Simulation summary

According to HSE06, a (100) slab of BiSrLi in Pnma, No. 62 (d_slab = 8.1 Å) has an ionization potential (IP) of 4.1 eV. At the r2SCAN-L level, Au_Pd⁰ (site 1 of 3) in In6AuPd5 in P2/m, No. 10 (24-atom supercell, referenced to the pure elements) (remark: doubtful: it includes the strain energy of another functional's geometry) shows a ΔEf of 1.0 eV. According to HSE06, a (010) slab of YCaO2Cl in C2/m, No. 12 (d_slab = 5.9 Å) has a computed energy band gap of 4.7 eV. At the r2SCAN+rVV10 level, a neutral Ti-on-Mo antisite (next to 6 Mo and 2 Ti) in TiMo8 in I4/mmm (27-atom cell, Ti-rich) shows a ΔEf of -0.3 eV. According to r²SCAN, V_Ta⁰ (site 2 of 3) in PtRu6Ta5 in C2/m, No. 12 (24-site supercell) has an electronic DOS in a window of about ±0.4 eV centered on the Fermi energy of 0.583 states/eV per atom. According to r²SCAN, Ge_Sn in SnPd5P in P4/mmm, No. 123 (1-in-4 replacement) has an energy of substitution of 0.7 eV. At the HSE06 level, the (010) surface of MgCdSeTe in Cc (13.2 Å film) shows a computed smallest direct gap of 2.684 eV. According to HSE06, Ge_Sn (site 1 of 3) in Sn4Zn3CuBa2 in C222, No. 21 (1-in-12 replacement) has an electronic DOS in a window of about ±0.4 eV centered on the Fermi energy of 0.281 states/eV per atom.